Simulation summary

We ran r²SCAN on N on O's site next to Ta on Hf's site in monoclinic HfO2 in P21/c (charge 0, on the O site with 4 Hf at 2.14 to 2.25 Å, atom: Ta with 1 N at 1.97 Å and 6 O at 1.98 to 2.23 Å, part of the defect) and found that its Ta Bader charge q (ground state) is 2.85 e. We ran DD-r2SCAN on the vacancy-tungsten pair (v_Ga–W_In) in InGaZnO4 in P2/m (cation-ordered model, 6-fold O-coordinated In site, mean neighbour distance 2.19 Å, spin moment 2 μB at charge +2 and 1 μB at charge +1) and found that its mass-weighted structural difference ΔQ = (Σ m_i ΔR_i²)^½ between charge states +2 and +1 is 3.61 amu^½ Å and its peak atomic displacement for the +2/+1 charge-state pair is 0.25 angstrom. We ran TASK on Ga on Al's site near the interface of amorphous Al2O3 on amorphous InGaZnO4 (2.0 Å into the amorphous Al2O3 from interface 2, at a site bonded to 4 O) (remark: one site in one model; shallow levels aren't counted) and found that its most stable charge state over the full E_F range of the a-InGaZnO4 bandgap is 0.00 e. When the band of the bend of SiH bonded to three Si (2 modes per cell) beside the reacting site before the step SiH2Cl2(g) → SiH2Cl* + Cl* (at two neighbouring top atoms (bare Si and bare Si)) on otherwise hydrogen-terminated Si(111) surface (supercell cross-section 1.2 nm²) is calculated with GGA-PBEsol (remark: not checked against measurements), the out-of-plane IR intensity per cell is 0.0 km/mol. When 2H-WS2 (P63/mmc) with F on 2.08% of the S sites (7.7×10²⁰ cm⁻³) (bulk layered crystal, periodic array of neutral dopants, at the undoped r2SCAN+rVV10 lattice, site symmetry m, no spin-orbit coupling) is calculated with LAK on r2SCAN+rVV10 geometries (remark: not checked against measurements; another form is close in energy, and other methods may prefer it), the ΔE_VBM (doped minus undoped, host cores aligned) is -0.013 eV, the unfolded spectral weight of the valence band maximum is 95 %, the fraction of the valence band edge state on fluorine is 0.4 %, the energy of the minority-spin valence band edge relative to the majority-spin edge is 0.020 eV, the ΔE_CBM (doped minus undoped, host cores aligned) is -0.009 eV and the fraction of spectral weight preserved at the conduction band edge is 87 %. We ran r2SCAN+rVV10//rev-vdW-DF2 on the reaction (EtCp)* → cyclo[C(CHCH3)CHCHCHCH]* + H* on Al-terminated Ni2Al3(10-11) (remark: the same calculation in rev-vdW-DF2 missed its lab check) and found that its E_TS − E_IS, with the adsorbed reactant as initial state is 1.11 eV. We ran HISS on an aluminum-on-nitrogen antisite (Al_N) in wurtzite AlN (total spin moment of 3 μB in the +1 charge state and 2 μB in the 0 charge state) (remark: such values missed their lab check) and found that its photon energy of vertical emission on electron capture at charge +1, if radiative is 1.77 eV, its vertical electron photoionization energy of the defect in charge state 0 is 3.43 eV, its vertical PL energy, valence band hole captured by the defect at q = 0 is 3.19 eV and its vertical photoionization energy for hole emission from charge state +1 is 4.85 eV. We ran r2SCAN on r2SCAN+rVV10 geometries on 2H-WSe2 (P63/mmc) with Ru on 4.17% of the W sites (6.7×10²⁰ cm⁻³) (bulk layered crystal, periodic array of neutral dopants, at the undoped r2SCAN+rVV10 lattice, site symmetry mm2, no spin-orbit coupling) (remark: not checked against measurements; another form is close in energy, and other methods may prefer it) and found that its energy of the lowest split conduction-band-edge level in the doped crystal relative to the undoped edge is -0.260 eV, its unfolded spectral weight of the lowest component of the split conduction band minimum is 15 %, its change in energy on doping of the second-lowest level arising from the conduction band edge splitting is -0.118 eV, its CB-edge spectral weight in the 2nd-lowest split level is 17 %, its change in energy on doping of the third-lowest component of the split conduction band edge is -0.007 eV and its SW of the third-lowest conduction-band-edge sublevel is 36 %. We ran TASK on r2SCAN geometries on bulk ZnSe (F-43m) in which 3.12% of the selenium sites are occupied by bromine (impurity density 6.9×10²⁰ cm⁻³) (periodically repeated neutral dopants, lattice constants fixed at the undoped r2SCAN values, no SOC) (remark: not checked against measurements; the sampled k-points may miss some valleys) and found that its Fermi level referenced to the CBM in the charged, jellium-compensated undoped cell with as many conduction electrons is 1.044 eV. We ran DD-RSH-CAM on aluminum incorporated on the cadmium sublattice (Al_Cd) in zinc-blende CdTe in F-43m (remark: this method missed its lab check) and found that its highest stable charge state is 1 e and its lowest stable charge state is 0.00 e. We ran r²SCAN on Ta at the Σ19 (331)[1-10] symmetric tilt grain boundary in fcc Cu (most stable site, one solute atom per 1.11 nm²) and found that its r_min(Ta–Cu) measured from the solute is 2.58 angstrom, its Bader partial charge of the Ta impurity atom is 1.19 e and its Voronoi cell volume of the Ta solute is 12.9 Å^3. When the elementary step Si2Cl6* → SiCl2SiCl3* + Cl* on TaSi2(10-12) (Si termination) with CH3 pre-adsorbed at 6.5 per nm² (cell cross-section 1.53 nm^2) is calculated with harmonic transition-state theory on RPBE//rev-vdW-DF2 (remark: the surface itself rearranges; the barrier may be too low, as DFT didn't follow the whole path; may be too fast, as any rise to the separated fragments isn't counted), the log10 of the unblocked reaction probability per gas-surface encounter at 300 °C (no blocking by the layer) is -16.8. We ran r2SCAN+rVV10 on wurtzite GaN with 33.3% Lu on the cation sublattice ((0001)-oriented film at -1% biaxial strain, single Ga32Lu16N48 special quasirandom structure, lowest unconstrained polarization-switching path found for 48 formula units) (remark: not checked against measurements) and found that its ΔE_sw (switching barrier) is 79.4 meV per formula unit. When the chromium interstitial (Cr_i) in bixbyite In2O3 in Ia-3 (most stable configuration on the diffusion path) is calculated with GGA-PBEsol (remark: depends on the cell's size; a rival form or path lies close; not checked against measurements), the relaxation volume at charge +3, Fermi level at the top of the valence band is 10.5 Å^3 and the relaxation volume ΔV_rel of the +3 charge state, Fermi energy at the conduction band edge is 26.4 Å^3. We ran rev-vdW-DF2//r2SCAN+rVV10 on the reaction O-H* + (O)2Zr(NMe2)2* → (O)3Zr(NMe2)* + HNMe2 (later ligand exchange; following O-H* + Zr(NMe2)4 → O-Zr(NMe2)3* + HNMe2 and then O-H* + O-Zr(NMe2)3* → (O)2Zr(NMe2)2* + HNMe2; the grafted Zr is bonded to two O and one OH of the surface) on hydroxylated Al2O3(0001) of the α phase, with 15.3 bridging OH groups per nm² (slab area 1.37 nm² per cell) (remark: not checked against measurements) and found that its reaction energy ΔE with the products at infinite separation is 0.07 eV, its surface reaction energy before desorption of the gaseous product is -0.90 eV and its volatile by-product desorption energy is 0.97 eV. We ran ωB97X-D3(BJ) on the gas-phase abstraction Ta(CH3)3Cl2 + Br → Ta(CH2)(CH3)2Cl2 + HBr and found that its Hirshfeld stockholder charge on the first product's tantalum atom is 0.65 e, its Br-H bond length in the second product (bond formed by the reaction) is 1.42 angstrom, its Mayer bond index for the Br-H bond formed in the second product is 0.99 and its net charge on Br in the second product from Hirshfeld population analysis is -0.10 e. When the vacancy-phosphorus pair (v_Si–P_Si) in 3C-SiC (3C polytype, charge 0, spin 3/2, about Cs symmetry, nucleus: C with 1 P at 1.75 Å and 2 Si at 1.86 Å, 3.4 Å from the atom with the most spin) is calculated with HSE06, the ¹³C isotropic hyperfine parameter a_iso is 45.0 MHz, the b(¹³C) (where A∥ = a + 2b) is 11.6 MHz, the Voronoi spin population of the atom is 0.385 electrons, the PAW-sphere s spin population of the atom is 0.025 electrons and the p-orbital spin population in the atom's PAW sphere is 0.200 electrons. We ran transition-state theory on PBEsol with r2SCAN+rVV10's prefactor on a lone Mg adatom on stepped Ir(111) at the B step (triangular microfacet) (remark: the same calculation in r2SCAN+rVV10 missed its lab check on barriers) and found that its per-path rate constant for interlayer hopping down the step at 25 °C is 820000 s⁻¹, its per-path rate constant for interlayer hopping down the step at 100 °C is 1.7e+07 s⁻¹, its per-path rate constant for interlayer hopping down the step at 250 °C is 5.7e+08 s⁻¹ and its per-path rate constant for interlayer hopping down the step at 400 °C is 3.9e+09 s⁻¹. We ran optB88-vdW on rev-vdW-DF2 geometries on an ordered monolayer of the amine C8H19N (R-NH2 → RNH2*, R = octyl) on bare Pd(111) surface (3.81 molecules/nm², 1 per cell) (remark: this kind of calculation missed its lab check; r2SCAN+rVV10's magnetism here may be an artefact; such changes were mostly too negative; noisy by about 0.05 eV) and found that its work function shift ΔΦ on coating is -2.75 eV. When gaseous Ni(CO)4 (name: tetracarbonylnickel) is calculated with binary-encounter-Bethe (BEB) theory on G0W0 levels//ωB97X-D3(BJ) (remark: not checked against measurements), the peak electron-impact TICS is 15.5 Å² and the E(σ_max) for electron-impact ionization is 104 eV. When the abstraction reaction GeH4 + CF3 → GeH3 + CHF3 in the gas phase is calculated with transition-state theory with Eckart tunneling on PBE0-D3(BJ)//ωB97X-D3(BJ), the log10(k_∞/cm³ molecule⁻¹ s⁻¹) at 100 °C is -12.7, the log10(k_∞/cm³ molecule⁻¹ s⁻¹) at 200 °C is -12.6, the log10(k_∞/cm³ molecule⁻¹ s⁻¹) at 300 °C is -12.5 and the log10(k_∞/cm³ molecule⁻¹ s⁻¹) at 400 °C is -12.4. We ran r2SCAN+rVV10 on the removal of one surface atom as ZrF4(g) on ZrN(100) from a bare start, with 7.2 N per nm² substituted, each by 3 F (0.84 nm^2 surface supercell) (remark: not checked against measurements; a rebuilt layer, which a real surface needn't reach; an upper bound; its electronic state is in doubt) and found that its E_removal (easiest site found, any ligands from the surface) is 3.07 eV. When the reaction Ni(CO)4* → Ni(CO)3* + CO* on Al/Ni-terminated NiAl(110) precovered with 12.8 Al per nm² (0.94 nm² cell) is calculated with RPBE//rev-vdW-DF2 (remark: this method puts whole depositions too far uphill; the surface itself rearranges; an adsorbed state may be short-lived), the reaction energy E_rxn, non-interacting separate adsorbates is -0.19 eV. We ran LAK on r2SCAN geometries on a metal with a share of the trapped electrons at an O vacancy holding one H (charge -1; with two electrons trapped on metals) in amorphous 1:1:4 indium-gallium-zinc oxide (remark: such values missed their lab check, which had only other elements; a learned potential made the glass; most sites may ionize in a larger cell; some sites include a lasting rearrangement of the glass; most sites are probably less stable than at charge +1) and found that its ¹¹⁵In C_Q magnitude (mean of 15 In sites) is 261 MHz, its ¹¹⁵In nuclear quadrupole coupling constant C_Q (absolute value, minimum over 15 indium sites) is 136 MHz, its upper end of the range of ¹¹⁵In C_Q magnitudes at 15 indium sites is 467 MHz, its site-to-site variation in the absolute ¹¹⁵In quadrupole coupling constant C_Q (1σ, 15 indium sites) is 89 MHz, its unsigned ¹¹⁵In QCC (C_Q), avg. of the 5 sites with In–O CN of 3 is 266 MHz and its unsigned ¹¹⁵In QCC (C_Q), avg. of the 7 sites with In–O CN of 4 is 226 MHz. When the protonolysis reaction HfFI3(g) + HF(g) → HfF2I2(g) + HI(g) is calculated with ωB97X-D3(BJ), the molar reaction entropy Δ_rS at T = 298 K and p = 1 bar is 14.1 J/(mol K) and the change in zero-point energy on reaction is -6.6 kJ/mol. We ran r2SCAN+rVV10 on r2SCAN geometries on an Ir atom inserted into amorphous Nb2O5 (E_F halfway between the valence and conduction band edges) (remark: not checked against measurements; a learned potential made the glass) and found that its minimum-energy charge state q is 3 e. When the removal of one surface atom as H2O(g) on (111)-oriented bixbyite Y2O3 hydroxylated to 3.1 bridging OH per nm² and then covered with 3.1 adsorbed HCl per nm² (1.94 nm^2 surface supercell) is calculated with rev-vdW-DF2//r2SCAN+rVV10 (remark: not checked against measurements; a rebuilt layer, which a real surface needn't reach; an upper bound), the E_removal (easiest site found, any ligands from the surface) is 0.81 eV. When an ordered monolayer of the phosphonic acid C18H39O3P (R-PO(OH)2 → RPO3H* + H*, R = octadecyl, H* on a surface anion) on bare RuO2(110) surface (2.55 molecules/nm², 1 per cell) is calculated with r2SCAN+rVV10 on rev-vdW-DF2 geometries (remark: this kind of calculation missed its lab check; r2SCAN+rVV10's magnetism here may be an artefact; such changes were mostly too negative; without spin, though the layer may be magnetic), the work function shift ΔΦ on coating is -0.62 eV. We ran GGA-PBEsol on a single Ir adatom at a close-packed step of Ag(100) (remark: the adatom is metastable, as it's lower once it enters or rearranges the surface) and found that its ΔE(terrace → step foot) is -0.513 eV. When an O atom (bonded to 1 In, 1 Ga and 1 Zn; 3.68 Å from the defect) at an O vacancy (charge +2; the missing O was bonded to 4 In; nearest metals In at 2.0 Å, In at 2.3 Å, In at 2.3 Å, In at 2.4 Å and Ga at 3.8 Å) in amorphous 2:3:1 indium-gallium-zinc oxide is calculated with r²SCAN (remark: not checked against measurements; a learned potential made the glass; includes a lasting rearrangement of the glass; without the cell's charged background, about 0.2 eV higher per unit of positive charge; with the core hole its sign may differ), the O 1s binding energy shift in the initial-state approximation, relative to the O mean in the pristine film is -0.71 eV and the O 1s binding energy shift in the initial-state approximation, relative to the same atom without the defect is 0.09 eV. When the reaction O-InCl2* + H2O → O-InCl(OH)* + HCl (co-reactant's ligand exchange; following O-H* + InCl3 → O-InCl2* + HCl; the grafted In is bonded to one O and two OH of the surface) on hydroxylated β-Ga2O3(010) surface (5.8 terminal OH nm⁻², 5.8 bridging OH nm⁻²) (periodic surface cell, 1.37 nm²) is calculated with RPBE//r2SCAN+rVV10 (remark: r2SCAN+rVV10 missed its lab check on barriers; the barrier may be largely the molecule's release from another site), the activation energy from the adsorbed state is 0.87 eV, the transition-state energy relative to the separated reactants is 0.74 eV, the reverse activation energy from the adsorbed products is 0.25 eV and the effective energy barrier including the desorption step (largest climb from any state to any later state) is 0.87 eV. When the sulfur-aluminum pair (S_O–Al_Si) in low quartz (SiO2) (charge +1, C1 symmetry, atom: the defect's Al, with 4 O as neighbours) is calculated with HSE06 at r2SCAN's lattice (remark: the structure may be metastable in r2SCAN), the Einstein frequency along the stiffest axis (all other atoms fixed) is 659 cm^-1.